We ran r2SCAN+rVV10 on ZnGaAsTe (space group P-3m1) and found that its atomic volume is 25.7 Å³ per atom.